Simulation summary

formula, space group, case, theory, theoretical band gap [eV]
ordered Cd0.5Hg0.25Zn0.25S, P3m1, "(0001) biaxial strain, ε = -0.8%", HSE06@PBE, 1.57
Na6Cl5I, Cmmm, +0.5% biaxial strain in the (001) plane, HSE06@PBE, 5.67